HSE06 on r2SCAN geometries gives an O atom (bonded to 1 In and 2 Ga; to 2 In and 2 Ga without the defect; 3.22 Å from the defect) at interstitial H (charge -1; as a hydroxyl; nearest metals Ga at 2.4 Å, In at 2.8 Å, In at 3.0 Å, In at 3.2 Å and Ga at 3.2 Å) in a-InGaZnO (In:Ga:Zn = 3:2:1) (remark: such values missed their lab check; a learned potential made the glass; it may ionize in a larger cell; metals trap two of the electrons, and in HSE06 such forms are almost never as stable as charge +1; includes a lasting rearrangement of the glass) a ¹⁷O quadrupolar coupling constant C_Q of 5.06 MHz.
ωB97M-V//ωB97X-D3(BJ) gives the reactant complex of the gas-phase protolysis Pt(CH3O)(CH3)(cod) + CH3OH → Pt(CH3O)2(cod) + CH4 (singlet; cod: 1,5-cyclooctadiene) (remark: not checked against measurements) a relative enthalpy at 298 K (vs. separated reactants) of -43.1 kJ mol⁻¹.
r2SCAN with half a core hole predicts that an O atom (neighbours Zn at 1.93 Å (which has 4 O), Zn at 1.96 Å (4 O), Zn at 1.99 Å (4 O), Zn at 2.04 Å (4 O)) in amorphous In-Ga-Zn oxide (In:Ga:Zn = 1:3:6) (defect-free, quenched sample 6, 1 eV broadening, energy scale calibrated to ZnO's measured peak) (remark: such values missed their lab check; a learned potential made the glass) has a photon energy at which the O K-edge absorption cross section first reaches 0.25 Mb of 532.36 eV, an O K-edge absorption centroid position in the 528–548 eV window of 539.12 eV, a location of the 1st of 3 maxima in the O K-edge absorption cross-section of 534.7 eV, an O K-edge NEXAFS peak energy (2nd peak out of 3) of 540.1 eV and an energy position of peak 3 of 3 in the O K-edge absorption spectrum of 543.1 eV.
r2SCAN+rVV10 predicts that the reaction Sn* + 2 In(CH3)3(g) → [2 In in Sn's place, with 2 CH3 adsorbed]* + Sn(CH3)4(g) at a top Sn atom (originally bonded to 5 O) on bare rutile-phase SnO₂(110) slab (simulation cell with a 1.29 nm² cross-section parallel to the surface) (remark: not checked against measurements; a state may be metastable; sensitive to the slab's thickness) has a ΔE_conv of -4.40 eV.
rev-vdW-DF2 gives an ordered monolayer of the alcohol C10H5F17O (R-OH → RO* + ½ H2, R = 1H,1H,2H,2H-perfluorodecyl) on clean TiN(100) surface (packing density 2.8 molecules/nm², 1 per supercell) (remark: this kind of calculation missed its lab check; such changes were mostly too negative) an overlayer-induced change in work function ΔW of 0.79 eV.
PBE0-D3(BJ)//ωB97X-D3(BJ) gives the gas-phase dissociative ionization e⁻ + SbH(tBu)2 → Sb(tBu)2 + H⁺ + 2 e⁻ (remark: not checked against measurements) an E_th (thermochemical, 0 K) of 16.38 eV.
HSE gives a V_O–H complex near the Al₂O₃/GaN(0001) interface (interface 2 between GaN (N face, (000-1)) and amorphous Al₂O₃, 1.1 Å into the Al₂O₃) (remark: one site in one model; the passivant doesn't stay bonded at the defect; its depth differs with its charge) a net spin magnetic moment in charge state +2 of 1 Bohr magnetons, a distance from the H atom to its nearest bonded neighbor, O, in the +2 charge state of 1.064 Å, a q_IAO(H), charge state +2 of 0.39 e and a largest atomic Hirshfeld spin population, on Al, charge state +2 of 0.33 Bohr magnetons.
r2SCAN+rVV10 gives TiO₂:Sc,W (rutile, 2 Sc_Ti + 1 W_Ti in 16 f.u.) (most stable ordering identified (Cm), optimized at zero stress) (remark: not checked against measurements; the rutile cell can't hold a distortion that may lower it) an effective coordination number of W of 6, a maximum displacement d_max of W from its ideal site of 0.05 Å, an average length of the bonds to scandium of 2.070 Å, a shortest Sc–ligand distance of 2.032 Å, an effective coordination number of Sc of 6 and a maximum displacement d_max of Sc from its ideal site of 0.03 Å.
r2SCAN+rVV10 with HSE06 band edges gives Tiᵢ in 1T-hafnium disulphide (remark: a lower state may be missing; a further charge may be stable) a lower end of the stable charge-state range of 0.00 e.
r²SCAN predicts that Fe_Ir in IrAl (Pm-3m) has a net Bader charge of iron of -1.20 e, a magnetic moment on the Fe atom of 1.31 Bohr magnetons, a relaxation volume of -3.3 Å³, a nearest Fe–Al separation of 2.51 Å and a nearest Fe–Ir separation of 3.01 Å.
harmonic transition-state theory on rev-vdW-DF2 gives the reaction MoHCp(CO)3* → MoH(cyclo[CCHCHCHCH])(CO)3* + H* on Mo(110) precovered with 11.4 H per nm² (1.75 nm² of surface per periodic cell) (remark: this method missed its lab check on clean surfaces' barriers; the barrier may be far too high, as the path may not begin at the reactant's lowest pose; may be too fast, as any rise to the separated fragments isn't counted) a log10 of the reactive uptake coefficient at 300 °C, excluding site blocking by the layer of 0.0.
ωB97X-D3(BJ) gives the transition state of the gas-phase ligand exchange AlH(CH3)2 + Si(CH3)3(N(CH3)2) → AlH(N(CH3)2)(CH3) + Si(CH3)4 (singlet path) an unsigned imaginary frequency ν_i of 225 cm^-1, an Al–Si bond length (additional bond between the reactants) of 2.79 Å, an Al-Si Mayer bond order (extra bond between the reactants) of 0.12 and a Hirshfeld group charge Q of the atoms originating from the first reactant of -0.05 e.